First-principles data

[LAK on r2SCAN geometries] In2O3 (amorphous), In atom (with a share of the trapped electrons; neighbours O at 2.08, 2.12, 2.31 and 2.39 Å; nearest metal In at 2.80 Å; 1.97 Å from the defect) at an O vacancy (charge 0; the missing O was bonded to 4 In; nearest metals In at 1.8 Å, In at 2.0 Å, In at 2.6 Å, In at 3.0 Å and In at 3.7 Å) (remark: such values missed their lab check, which had only other elements; a learned potential made the glass; it may ionize in a larger cell): ¹¹⁵In quadrupolar coupling constant C_Q = 298 MHz, quadrupole asymmetry parameter η = 0.42